Within r2SCAN+rVV10, triclinic CrGa2S4 (space group P-1) (at 300 K) is found to have a cubic anharmonic force as a percentage of the harmonic force at classical thermal displacements of 20, a four-phonon percentage of the total scattering rate of heat-carrying phonons of 7 and a percentage contribution of tunneling to thermal conductivity of 1. Within r2SCAN+U, monoclinic MnO5Ti2 (space group C2/c) (at 300 K) is found to have a cubic anharmonic force as a percentage of the harmonic force at classical thermal displacements of 15, a four-phonon percentage of the total scattering rate of heat-carrying phonons of 6 and a percentage contribution of tunneling to thermal conductivity of 14. Within r²SCAN, LiYF4 (space group I41/a) (at 600 K) is found to have a cubic anharmonic force as a percentage of the harmonic force at classical thermal displacements of 27, a four-phonon percentage of the total scattering rate of heat-carrying phonons of 14 and a percentage contribution of tunneling to thermal conductivity of 23. Within r²SCAN, hexagonal H6Mg7O14Si2 (space group P63) (at 300 K) is found to have a cubic anharmonic force as a percentage of the harmonic force at classical thermal displacements of 16, a four-phonon percentage of the total scattering rate of heat-carrying phonons of 8 and a percentage contribution of tunneling to thermal conductivity of 19.